- a-HfO2 with a surface OH coverage of 6.7 per nm², reaction [C4H10O3Si]H* + Hf(NMe2)4 → [C4H10O3Si]Hf(NMe2)3* + HNMe2 (Hf(NMe2)4 = tetrakis(dimethylamido)hafnium) at a full inhibitor layer of butyltrihydroxysilane (bound by Si(nBu)(OH)3 + OH* → SiC4H11O3* + H2O; 4.2 per nm²), 1.19 nm² periodic slab, gas held at 10 Pa: transition-state theory on optB88-vdW//r2SCAN+rVV10 (remark: not checked against measurements; one patch of a glass that a learned potential made; the reference layer relaxed to a lower form; with estimated vibrations) Arrhenius E_a of the reaction from the adsorbed state at 250 °C 0.31 eV, log10 of the rate constant from the adsorbed state in s⁻¹ at 250 °C 6.4, decadic logarithm of the reverse reaction rate constant, k in s⁻¹, at 250 °C 6.6, lg of the reactive collision probability at the surface at 250 °C -4.2